Simulation summary

Compound	Symmetry	System	Method	Result
c-boron nitride	-	carbon at the nitrogen position, defect charge of -1	DFT-r2SCAN	Bader charge of B (mean over 4 atoms 1.6 Å from the defect's centre) 2.09 e; Bader charge of N (mean over 12 atoms 2.6 Å from the defect's centre) -2.20 e
silicon carbide	P6₃mc	B on Si's site at the quadruple Shockley stacking fault (4,4) on (0001), 4H, Zhdanov sequence towards the Si face, q = -1	r2SCAN (VASP)	Bader charge of B (on the site nearest the fault plane) 1.8 e; shortest B-C distance (on the site nearest the fault plane) 1.766 Å; displacement of B off its site (on the site nearest the fault plane) 0.00 Å; Bader charge of B (far from the fault) 1.8 e; shortest B-C distance (far from the fault) 1.766 Å; displacement of B off its site (far from the fault) 0.00 Å